DFT results

Crystal	Space group	System	Method	Surface energy γ [J/m2]
ordered AlAs$_{0.5}$P$_{0.5}$ (11-20) surface	P3m1, #156	5.9 Å film	PBE	0.76